Calculated properties

We ran PBEsol ΔSCF on r2SCAN+rVV10 geometries on a Ta atom (bonded to 5 Cl, and to 3 Co of the surface) of intact adsorbed TaCl5 on bare Co(0001) (coverage 1.19 per nm²) (remark: its lab check passed, but had no case like this; its calibration, in a metal, may not carry over; about the mean of a spin-split line; less sure for a transition metal in a compound) and found that its core-level Ta 4f7/2 binding energy (from the Fermi level, calibrated to one measured line) is 23.91 eV.

When extra N atom at an interstitial site near the amorphous SiO2/amorphous InGaZnO4 interface (1.8 Å into the amorphous InGaZnO4 from interface 2, bonded to 1 Ga + 2 O at charge +3, bonded to 1 In + 1 O + 1 Si + 1 Zn at charge -1) is calculated with r2SCAN meta-GGA (remark: one site in one model; the glass itself may hold the carrier; the same calculation in HSE06 missed its lab check), the transition level above valence band of amorphous InGaZnO4 (+1/0) is 1.07 eV.